Computed values

At the r2SCAN ΔSCF on r2SCAN+rVV10 geometries level, a surface Zr atom (bonded to 6 O, and to O of the adsorbate; 1.3 Å below the adsorbate-free surface's top heavy atom) beside intact adsorbed MeSO3H on OH-terminated m-ZrO2(-111) (4.5 bridging OH nm⁻²) (at a coverage of 0.75/nm²) (remark: its lab check passed, but had no case like this; at best metastable, as a reacted form is lower; a bond of the surface opens; less sure for a transition metal in a compound) shows a Zr 3d5/2 binding energy shift relative to the substrate peak of 0.38 eV, an initial-state Zr 3d5/2 chemical shift referenced to the substrate signal of 0.32 eV and a Zr 3d5/2 final-state shift vs. the substrate line of 0.06 eV.